Simulation summary

## germanium-doped Hf0.5Zr0.5O2 in the polar Pca2_1 phase, Ge on 6.25% of cation sites, (001) film, εxx = εyy = +1%, single SQS cell (Hf15Zr15Ge2O64), lowest unconstrained switching pathway found, 32 f.u. switched
PBEsol results
remark: not checked against measurements; the path passes a structure below both polar states
switching barrier Eb: 4.2 meV per formula unit

## Mg/Zr co-substituted wurtzite AlN with cation-site fractions of 16.7% Mg and 16.7% Zr, zero pressure, single Al32Mg8Zr8N48 SQS realization, lowest switching path found with all atoms free to move independently, 48 f.u.
HSE06 on r²SCAN+rVV10 geometries results
remark: not checked against measurements
switching barrier Eb: 57.1 meV per formula unit

## polar orthorhombic (Pca21) ZrO2 with In on 12.5% of the cation sites and compensating vacancies on 3.12% of the O sites, stress-free, one quasi-random Zr28In4O62 cell, lowest unconstrained path found for polarization reversal in 32 formula units
PBEsol results
remark: not checked against measurements
switching barrier Eb: 28.4 meV per formula unit

## wurtzite AlN with B on 4.17% of the cation sites, (0001) film at +1% biaxial strain, one quasi-random Al46B2N48 cell, uniform polarization reversal through the layered hexagonal structure
LDA results
remark: not checked against measurements
switching barrier Eb: 334.0 meV per formula unit
ΔE between final and initial polarization states, E_final − E_initial, with dopants kept on their original sites: 0.0 meV per formula unit

## yttrium-substituted ZrO2 in the ferroelectric o-phase (Pca21) with a cation doping level of 6.25%, a compensating vacancy concentration of 1.56% of O sites and sequential dopant filling of adjacent (001) cation layers, σ = 0, Zr30Y2O63 cell, uniform +P → tetragonal → −P switching
r²SCAN results
remark: not checked against measurements
switching barrier Eb: 20.4 meV per formula unit
ΔE between final and initial polarization states, E_final − E_initial, with dopants kept on their original sites: 6.4 meV per formula unit

## polar orthorhombic (Pca2_1) Hf0.5Zr0.5O2, La on 3.12% of cation sites, Al on 3.12% of cation sites, compensating O vacancies on 1.56% of O sites, no applied stress, Hf15Zr15LaAlO63 quasirandom supercell (one configuration), homogeneous reversal via polar-spacer layer interchange
r²SCAN+rVV10 results
remark: not checked against measurements; the band's highest image may be no saddle; another path to the same state is lower
switching barrier Eb: 85.6 meV per formula unit

## B-doped wurtzite Al0.67Sc0.33N with B on 16.7% of cation sites, (0001)-oriented film at -3% epitaxial strain, biaxial, one Al24Sc16B8N48 special quasirandom structure, uniform switching through the hexagonal layered (h-BN-type) phase
r²SCAN+rVV10 results
remark: not checked against measurements
switching barrier Eb: 291.3 meV per formula unit
ΔE between final and initial polarization states, E_final − E_initial, with dopants kept on their original sites: 15.4 meV per formula unit

## Mg/Ta co-substituted wurtzite AlN with cation-site fractions of 33.3% Mg and 16.7% Ta, zero pressure, single Al24Mg16Ta8N48 SQS realization, lowest switching path found with all atoms free to move independently, 48 f.u.
HSE06 on r²SCAN+rVV10 geometries results
remark: not checked against measurements; the saddle is unconfirmed
switching barrier Eb: 9.6 meV per formula unit

## ZrO2:Mn (Pca2₁, 3.12% cation-site substitution, 1.56% of O sites vacant for charge balance), zero pressure, single Zr31MnO63 SQS realization, uniform (no nucleation or domain walls) switching via Pbcm with through-plane O displacement past the cations
LDA results
remark: not checked against measurements
switching barrier Eb: 126.0 meV per formula unit
ΔE between final and initial polarization states, E_final − E_initial, with dopants kept on their original sites: 0.0 meV per formula unit
spontaneous polarization Ps (half the switched charge along c): 65.3 μC/cm2

## ZrO2 (polar orthorhombic, Pca2_1) with Ce on 6.25% of cation sites, dopants filling adjacent cation planes in turn, the planes perpendicular to the orthorhombic c axis of the polar phase, mechanically free, Zr30Ce2O64 cell, lowest of the unconstrained pathways found for reversing the polarization of 32 formula units
r²SCAN results
remark: not checked against measurements; its saddle is one of uniform reversal
switching barrier Eb: 27.7 meV per formula unit

## Be-doped wurtzite ZnO with Be on 41.7% of cation sites, zero pressure, single Zn28Be20O48 SQS realization, lowest switching path found with all atoms free to move independently, 48 f.u.
LDA results
remark: not checked against measurements
switching barrier Eb: 58.6 meV per formula unit

## HfO2:Sc (Pca2₁, 6.25% cation-site substitution, 1.56% of O sites vacant for charge balance), (001) layer under equibiaxial strain of -3%, one Hf30Sc2O63 special quasi-random cell, domain-wall-free polarization reversal through the tetragonal phase
HSE06 on r²SCAN+rVV10 geometries results
remark: not checked against measurements
switching barrier Eb: 60.3 meV per formula unit

## HfO2:Zr in the polar orthorhombic phase at 25% cation substitution, the dopants filling adjacent (100) cation planes in turn, Hf24Zr8O64 simulation cell under stress-free conditions, homogeneous 180° switching through the Pbcm structure with oxygen crossing the metal-atom planes
r²SCAN results
remark: not checked against measurements
switching barrier Eb: 171.6 meV per formula unit
ΔE between final and initial polarization states, E_final − E_initial, with dopants kept on their original sites: 0.0 meV per formula unit
spontaneous polarization Ps (half the switched charge along c): 68.8 μC/cm2

## tellurium-doped Hf0.5Zr0.5O2 in the polar Pca2_1 phase, Te on 12.5% of cation sites, zero pressure, single Hf14Zr14Te4O64 SQS realization, uniform (no nucleation or domain walls) switching via Pbcm with through-plane O displacement past the cations
HSE06 on r²SCAN+rVV10 geometries results
remark: not checked against measurements
switching barrier Eb: 185.2 meV per formula unit

## wurtzite Al0.67Sc0.33N:O with 6.25% anion-site substitution and 2.08% of cation sites vacant for charge compensation, σ = 0, Al31Sc16N45O3 SQS (one configuration), homogeneous P reversal, wurtzite → h-BN-like → inverted wurtzite
r²SCAN results
remark: not checked against measurements
switching barrier Eb: 101.7 meV per formula unit
ΔE between final and initial polarization states, E_final − E_initial, with dopants kept on their original sites: 8.6 meV per formula unit

## Gd-doped wurtzite AlN with Gd on 8.33% of cation sites, (0001) film, εxx = εyy = -3%, single SQS cell (Al44Gd4N48), lowest unconstrained switching pathway found, 48 f.u. switched
r²SCAN+rVV10 results
remark: not checked against measurements
switching barrier Eb: 73.9 meV per formula unit

## polar orthorhombic (Pca21) Hf0.5Zr0.5O2 with Y on 3.12% of the cation sites and Ta on 3.12% of the cation sites, no applied stress, Hf15Zr15YTaO64 quasirandom supercell (one configuration), homogeneous reversal via polar-spacer layer interchange
r²SCAN results
remark: not checked against measurements; another path to the same state is lower
switching barrier Eb: 62.7 meV per formula unit

## HfO2:Zr in the polar orthorhombic phase at 75% cation substitution, the dopants filling adjacent (100) cation planes in turn, Zr24Hf8O64 simulation cell under stress-free conditions, homogeneous 180° switching through the Pbcm structure with oxygen crossing the metal-atom planes
HSE06 on r²SCAN+rVV10 geometries results
remark: not checked against measurements
switching barrier Eb: 172.6 meV per formula unit

## titanium-doped HfO2 in the polar Pca2_1 phase, Ti on 6.25% of cation sites, -1% biaxially strained (111) film, disorder represented by a single Hf30Ti2O64 SQS, concerted polarization flip, polar and spacer layers exchanging roles
LDA results
remark: not checked against measurements
switching barrier Eb: 96.4 meV per formula unit
ΔE between final and initial polarization states, E_final − E_initial, with dopants kept on their original sites: 0.0 meV per formula unit
spontaneous polarization Ps (half the switched charge along c): 59.9 μC/cm2

## Lu-doped wurtzite AlN with Lu on 8.33% of cation sites, (0001) film, εxx = εyy = +1%, single SQS cell (Al44Lu4N48), lowest unconstrained switching pathway found, 48 f.u. switched
HSE06 on r²SCAN+rVV10 geometries results
remark: not checked against measurements
switching barrier Eb: 73.5 meV per formula unit

## polar orthorhombic (Pca21) Hf0.5Zr0.5O2 with La on 3.12% of the cation sites and Ta on 3.12% of the cation sites, stress-free, one quasi-random Hf15Zr15LaTaO64 cell, uniform polarization reversal with the polar and spacer layers swapping roles
PBEsol results
remark: not checked against measurements; another path to the same state is lower
switching barrier Eb: 82.4 meV per formula unit

## Er-doped wurtzite GaN with Er on 50% of cation sites, σ = 0, Ga24Er24N48 SQS (one configuration), homogeneous P reversal, wurtzite → h-BN-like → inverted wurtzite
r²SCAN results
remark: not checked against measurements
switching barrier Eb: 148.8 meV per formula unit
ΔE between final and initial polarization states, E_final − E_initial, with dopants kept on their original sites: 7.6 meV per formula unit
spontaneous polarization Ps (half the switched charge along c): 90.2 μC/cm2

## HfO2:Mg (Pca2₁, 3.12% cation-site substitution, 1.56% of O sites vacant for charge balance), (111) layer under equibiaxial strain of +3%, one Hf31MgO63 special quasi-random cell, domain-wall-free switching through Pbcm with oxygen displaced across the cation layers
r²SCAN+rVV10 results
remark: not checked against measurements
switching barrier Eb: 175.5 meV per formula unit
ΔE between final and initial polarization states, E_final − E_initial, with dopants kept on their original sites: -3.7 meV per formula unit
spontaneous polarization Ps (half the switched charge along c): 74.0 μC/cm2
out-of-plane spontaneous polarization: 41.7 μC/cm2

## Y-doped wurtzite Al0.75Sc0.25N with Y on 16.7% of cation sites, (0001) film, εxx = εyy = -2%, single SQS cell (Al28Sc12Y8N48), lowest unconstrained switching pathway found, 48 f.u. switched
r²SCAN+rVV10 results
remark: not checked against measurements
switching barrier Eb: 50.2 meV per formula unit

## wurtzite AlN:Hf with 6.25% cation-site substitution and 2.08% of cation sites vacant for charge compensation, zero pressure, single Al44Hf3N48 SQS realization, lowest switching path found with all atoms free to move independently, 48 f.u.
PBEsol results
remark: not checked against measurements
switching barrier Eb: 77.9 meV per formula unit

## titanium-doped ZrO2 in the polar Pca2_1 phase, Ti on 6.25% of cation sites, (111) layer under equibiaxial strain of -1%, one Zr30Ti2O64 special quasi-random cell, domain-wall-free switching through Pbcm with oxygen displaced across the cation layers
PBEsol results
remark: not checked against measurements
switching barrier Eb: 114.8 meV per formula unit
ΔE between final and initial polarization states, E_final − E_initial, with dopants kept on their original sites: -1.7 meV per formula unit
spontaneous polarization Ps (half the switched charge along c): 66.0 μC/cm2

## Sc-doped wurtzite AlN with Sc on 33.3% of cation sites, zero pressure, single Al32Sc16N48 SQS realization, lowest switching path found with all atoms free to move independently, 48 f.u.
PBEsol results
remark: not checked against measurements
switching barrier Eb: 56.9 meV per formula unit

## wurtzite AlN:Zr with 12.5% cation-site substitution and 4.17% of cation sites vacant for charge compensation, σ = 0, Al40Zr6N48 SQS (one configuration), homogeneous P reversal, wurtzite → h-BN-like → inverted wurtzite
r²SCAN results
remark: not checked against measurements
switching barrier Eb: 158.2 meV per formula unit
ΔE between final and initial polarization states, E_final − E_initial, with dopants kept on their original sites: 5.2 meV per formula unit
spontaneous polarization Ps (half the switched charge along c): 117.8 μC/cm2

## wurtzite Al0.75Sc0.25N:Hf with 6.25% cation-site substitution and 2.08% of cation sites vacant for charge compensation, zero pressure, single Al32Sc12Hf3N48 SQS realization, lowest switching path found with all atoms free to move independently, 48 f.u.
PBEsol results
remark: not checked against measurements
switching barrier Eb: 46.3 meV per formula unit

## polar orthorhombic (Pca2_1) Hf0.5Zr0.5O2, Gd on 6.25% of cation sites, Ga on 6.25% of cation sites, compensating O vacancies on 3.12% of O sites, zero pressure, single Hf14Zr14Gd2Ga2O62 SQS realization, lowest switching path found with all atoms free to move independently, 32 f.u.
r²SCAN+rVV10 results
remark: not checked against measurements; may be too low
switching barrier Eb: 58.8 meV per formula unit

## cerium-doped HfO2 in the polar Pca2_1 phase, Ce on 6.25% of cation sites, (001) film, εxx = εyy = -2%, single SQS cell (Hf30Ce2O64), lowest unconstrained switching pathway found, 32 f.u. switched
LDA results
remark: not checked against measurements; the path passes a structure below both polar states
switching barrier Eb: 37.6 meV per formula unit

## polar orthorhombic (Pca21) Hf0.5Zr0.5O2 with Al on 6.25% of the cation sites, Sc on 6.25% of the cation sites and compensating vacancies on 3.12% of the O sites, stress-free, one quasi-random Hf14Zr14Al2Sc2O62 cell, lowest unconstrained path found for polarization reversal in 32 formula units
PBEsol results
remark: not checked against measurements; a more distorted form of the stress-free polar phase is lower; its saddle is one of uniform reversal
switching barrier Eb: 42.3 meV per formula unit